First-principles data

## Nb3Cr [Fm-3m, cubic]
DFT-PBEsol results
density of states N(E) averaged over approximately E_F ± 0.4 eV: 1.199 states/eV per atom

## Hf4CuZn [P4/mcc]
r2SCAN+D3(BJ) results
density of states N(E) averaged over approximately E_F ± 0.4 eV: 1.015 states/eV per atom

## nine-layer rhombohedral BaRuO3, As_Ru (site 2 of 2), 1/6 substitution
optPBE-vdW results
density of states N(E) averaged over approximately E_F ± 0.4 eV: 0.552 states/eV per atom

## PdAu [C2/m, monoclinic]
vdW-DF3-opt1 results
remark: doubtful: the average over energy may be far from the value at the Fermi level itself, and can even change the other way
density of states N(E) averaged over approximately E_F ± 0.4 eV: 0.975 states/eV per atom

## CaAg4P2 [P42/mnm, tetragonal]
DFT-PBEsol results
density of states N(E) averaged over approximately E_F ± 0.4 eV: 0.163 states/eV per atom

## NbIrNiZn [I-4m2, tetragonal], Al_Ni, 1/8 substitution
DFT-PBEsol results
density of states N(E) averaged over approximately E_F ± 0.4 eV: 0.565 states/eV per atom

## Sc6InAl5 [C2/m, monoclinic]
EV93 results
density of states N(E) averaged over approximately E_F ± 0.4 eV: 0.530 states/eV per atom

## HfSeTe [Cm, monoclinic], I_Te (site 4 of 5), 1/10 substitution
rev-vdW-DF2 results
density of states N(E) averaged over approximately E_F ± 0.4 eV: 0.274 states/eV per atom

## Ag5Cu [P4/mmm, tetragonal]
r2SCAN+SOC results
density of states N(E) averaged over approximately E_F ± 0.4 eV: 0.263 states/eV per atom

## Hf3NbAl2C2 [P3m1, trigonal]
MS-B86bl results
density of states N(E) averaged over approximately E_F ± 0.4 eV: 0.322 states/eV per atom

## Sr3CaZn2 [P4/mmm, tetragonal]
BLYP results
density of states N(E) averaged over approximately E_F ± 0.4 eV: 0.825 states/eV per atom

## Cu7Zn2 [P-62m, hexagonal]
DFT-r2SCAN results
density of states N(E) averaged over approximately E_F ± 0.4 eV: 0.272 states/eV per atom

## Hf2AlGe4 [P-4m2, tetragonal]
r2SCAN+SOC results
density of states N(E) averaged over approximately E_F ± 0.4 eV: 0.253 states/eV per atom

## LaRhSi2 [C2/c, monoclinic], K_La, 1/8 substitution
DFT-PBEsol results
density of states N(E) averaged over approximately E_F ± 0.4 eV: 0.538 states/eV per atom

## Ca2Ir4InGe3 [C222, orthorhombic], Ni_Ir (site 1 of 3), 1/12 substitution
DFT-PBEsol results
density of states N(E) averaged over approximately E_F ± 0.4 eV: 0.456 states/eV per atom

## Co3PdFe [Cmcm]
DFT-HSE06 results
density of states N(E) averaged over approximately E_F ± 0.4 eV: 0.345 states/eV per atom
spin polarization around the Fermi energy: -39.28 %
maximum atom-resolved spin moment: 3.389 μB